ScGaInAlO6 [Cm] (uniaxial strain ε = +0.8% along [010]) was studied in PBE, where its calculated direct band gap equals 3.009 eV.